First-principles data

Task: estimate the r²SCAN+rVV10//rev-vdW-DF2 result for the reaction 3 Al(CH3)3(g) + 1/2 [ScBr3]2(g) → Al3Sc(s) + 3 C2H6(g) + 3 CH3Br(g) (remark: this method missed its lab check, putting depositions too far uphill).
Answer: electronic energy of reaction 2.10 eV, reaction free energy ΔG(T = 200 °C, pi = 1 bar for each gas) 1.89 eV, reaction free energy ΔG(T = 300 °C, pi = 1 bar for each gas) 1.79 eV and reaction free energy ΔG(T = 400 °C, pi = 1 bar for each gas) 1.72 eV

Task: estimate the r²SCAN+rVV10//rev-vdW-DF2 result for the reaction 4 Al(C2H5)3(g) + 2 Ti(CH3)Cl3(g) → TiAl2(s) + 2 Al(C2H5)2Cl(g) + TiCl4(g) + 9 C2H2(g) + 14 H2(g) (remark: this method missed its lab check, putting depositions too far uphill).
Answer: electronic energy of reaction 28.51 eV, reaction free energy ΔG(T = 200 °C, pi = 1 bar for each gas) 13.16 eV, reaction free energy ΔG(T = 300 °C, pi = 1 bar for each gas) 10.64 eV and reaction free energy ΔG(T = 400 °C, pi = 1 bar for each gas) 8.09 eV

Q: What does optB88-vdW//rev-vdW-DF2 give for the reaction IrH(PF3)4(g) + CH3OH(g) + 7/4 O2(g) → Ir(s) + 4 PF3(g) + CO2(g) + 5/2 H2O(g) (remark: this method missed its lab check, putting depositions too far uphill)?
A: The electronic energy of reaction is -5.64 eV, the reaction free energy ΔG(T = 200 °C, pi = 1 bar for each gas) is -8.55 eV, the reaction free energy ΔG(T = 300 °C, pi = 1 bar for each gas) is -9.11 eV and the reaction free energy ΔG(T = 400 °C, pi = 1 bar for each gas) is -9.67 eV.

Q: What does r²SCAN+rVV10//rev-vdW-DF2 give for the reaction 2 MoOCl4(g) + 3/2 Si2H6(g) → Mo(s) + MoO2Cl2(g) + 3 SiCl2(g) + 9/2 H2(g) (remark: this method missed its lab check, putting depositions too far uphill)?
A: The electronic energy of reaction is 1.13 eV, the reaction free energy ΔG(T = 200 °C, pi = 1 bar for each gas) is -2.35 eV, the reaction free energy ΔG(T = 300 °C, pi = 1 bar for each gas) is -3.01 eV and the reaction free energy ΔG(T = 400 °C, pi = 1 bar for each gas) is -3.66 eV.

Task: estimate the optB88-vdW//rev-vdW-DF2 result for the reaction 3 Rh(CH2CHCH2)(CO)2(g) + 8 SiH2I2(g) → Rh3Si4(s) + 4 SiI4(g) + 3 CH3CHCH2(g) + 6 CO(g) + 13/2 H2(g) (remark: this method missed its lab check, putting depositions too far uphill).
Answer: electronic energy of reaction -3.18 eV, reaction free energy ΔG(T = 200 °C, pi = 1 bar for each gas) -7.77 eV, reaction free energy ΔG(T = 300 °C, pi = 1 bar for each gas) -8.67 eV and reaction free energy ΔG(T = 400 °C, pi = 1 bar for each gas) -9.56 eV

Q: What does r²SCAN+rVV10//rev-vdW-DF2 give for the reaction Ru(EtCp)(dmpd)(g) + 7 N2H4(g) → Ru(s) + 14 HCN(g) + 17 H2(g) (dmpd: 2,4-dimethylpentadienyl) (remark: this method missed its lab check, putting depositions too far uphill)?
A: The electronic energy of reaction is 20.06 eV, the reaction free energy ΔG(T = 200 °C, pi = 1 bar for each gas) is 0.01 eV, the reaction free energy ΔG(T = 300 °C, pi = 1 bar for each gas) is -3.21 eV and the reaction free energy ΔG(T = 400 °C, pi = 1 bar for each gas) is -6.48 eV.

Task: estimate the RPBE//rev-vdW-DF2 result for the reaction 3 Ir(CH2CHCH2)(CO)3(g) + 5 SiH3N(CH3)2(g) → Ir3Si5(s) + 3 CH3CHCH2(g) + 5 CH3NCH2(g) + 9 CO(g) + 17/2 H2(g) (remark: this method missed its lab check, putting depositions too far uphill).
Answer: electronic energy of reaction 4.92 eV, reaction free energy ΔG(T = 200 °C, pi = 1 bar for each gas) -7.38 eV, reaction free energy ΔG(T = 300 °C, pi = 1 bar for each gas) -9.64 eV and reaction free energy ΔG(T = 400 °C, pi = 1 bar for each gas) -11.90 eV

Task: estimate the RPBE//rev-vdW-DF2 result for the overall reaction Ti(C6H6)2 (g) + Si2H6 (g) → TiSi2 (s) + 2C6H6 (g) + 3H2 (g) (remark: this method missed its lab check, putting depositions too far uphill).
Answer: electronic energy of reaction -2.13 eV, reaction free energy ΔG(T = 200 °C, pi = 1 bar for each gas) -3.76 eV, reaction free energy ΔG(T = 300 °C, pi = 1 bar for each gas) -4.08 eV and reaction free energy ΔG(T = 400 °C, pi = 1 bar for each gas) -4.40 eV

Q: What does r²SCAN+rVV10//rev-vdW-DF2 give for the reaction Co(tmeda)Cl2(g) + 3 SiH4(g) → CoSi2(s) + tmeda(g) + SiCl2(g) + 6 H2(g) (tmeda: tetramethylethylenediamine) (remark: this method missed its lab check, putting depositions too far uphill)?
A: The electronic energy of reaction is -0.06 eV, the reaction free energy ΔG(T = 200 °C, pi = 1 bar for each gas) is -2.53 eV, the reaction free energy ΔG(T = 300 °C, pi = 1 bar for each gas) is -2.98 eV and the reaction free energy ΔG(T = 400 °C, pi = 1 bar for each gas) is -3.44 eV.

Q: What does r²SCAN+rVV10//rev-vdW-DF2 give for the reaction RhH(PF3)4(g) + Al(C2H5)3(g) → RhAl(s) + 4 PF3(g) + 3 C2H4(g) + 2 H2(g) (remark: this method missed its lab check, putting depositions too far uphill)?
A: The electronic energy of reaction is 3.44 eV, the reaction free energy ΔG(T = 200 °C, pi = 1 bar for each gas) is -1.89 eV, the reaction free energy ΔG(T = 300 °C, pi = 1 bar for each gas) is -2.85 eV and the reaction free energy ΔG(T = 400 °C, pi = 1 bar for each gas) is -3.80 eV.

Task: estimate the optB88-vdW//rev-vdW-DF2 result for the reaction 10/3 RuAl(s) + [RuF5]2(g) → 10/3 AlF3(s) + 16/3 Ru(s) (remark: this method missed its lab check, putting depositions too far uphill).
Answer: electronic energy of reaction -25.50 eV, reaction free energy ΔG(T = 200 °C, pi = 1 bar for each gas) -23.91 eV, reaction free energy ΔG(T = 300 °C, pi = 1 bar for each gas) -23.61 eV and reaction free energy ΔG(T = 400 °C, pi = 1 bar for each gas) -23.30 eV

Task: estimate the RPBE//rev-vdW-DF2 result for the reaction Ti(N(CH3)2)2Cl2(g) + 1/2 [AlCl3]2(g) + 3/2 H2(g) → TiAl(s) + 2 CH3NCH2(g) + 5 HCl(g) (remark: this method missed its lab check, putting depositions too far uphill).
Answer: electronic energy of reaction 8.14 eV, reaction free energy ΔG(T = 200 °C, pi = 1 bar for each gas) 5.09 eV, reaction free energy ΔG(T = 300 °C, pi = 1 bar for each gas) 4.53 eV and reaction free energy ΔG(T = 400 °C, pi = 1 bar for each gas) 3.97 eV

Task: estimate the rev-vdW-DF2 result for the reaction HCHO(g) → 1/2 CO2(g) + 1/2 CH4(g) (remark: not checked against measurements).
Answer: electronic energy of reaction -1.35 eV, reaction free energy ΔG(T = 200 °C, pi = 1 bar for each gas) -1.21 eV, reaction free energy ΔG(T = 300 °C, pi = 1 bar for each gas) -1.19 eV and reaction free energy ΔG(T = 400 °C, pi = 1 bar for each gas) -1.17 eV

Task: estimate the RPBE//rev-vdW-DF2 result for the reaction Co(EtCp)2(g) + 5 H2(g) → Co(s) + 7 C2H4(g) (remark: this method missed its lab check, putting depositions too far uphill).
Answer: electronic energy of reaction 0.42 eV, reaction free energy ΔG(T = 200 °C, pi = 1 bar for each gas) -0.74 eV, reaction free energy ΔG(T = 300 °C, pi = 1 bar for each gas) -1.08 eV and reaction free energy ΔG(T = 400 °C, pi = 1 bar for each gas) -1.40 eV

Q: What does rev-vdW-DF2 give for the reaction W((CH3)3CN)2(N(CH3)2)2(g) + 2 SiH4(g) → WSi2(s) + 2 CH3C(CH2)CH3(g) + 2 CH3NCH2(g) + 3 H2(g) + 2 NH3(g) (remark: this method missed its lab check, putting depositions too far uphill)?
A: The electronic energy of reaction is 1.34 eV, the reaction free energy ΔG(T = 200 °C, pi = 1 bar for each gas) is -2.99 eV, the reaction free energy ΔG(T = 300 °C, pi = 1 bar for each gas) is -3.83 eV and the reaction free energy ΔG(T = 400 °C, pi = 1 bar for each gas) is -4.68 eV.

Task: estimate the RPBE//rev-vdW-DF2 result for the reaction Rh(acac)3(g) + 3/2 BH3(g) → Rh(s) + 3/2 BH2OC(CH3)(CHC(CH3)(O))(g) + 3/2 Hacac(g) (Hacac: acetylacetone (enol), acac: acetylacetonate) (remark: this method missed its lab check, putting depositions too far uphill).
Answer: electronic energy of reaction -3.52 eV, reaction free energy ΔG(T = 200 °C, pi = 1 bar for each gas) -3.99 eV, reaction free energy ΔG(T = 300 °C, pi = 1 bar for each gas) -4.11 eV and reaction free energy ΔG(T = 400 °C, pi = 1 bar for each gas) -4.22 eV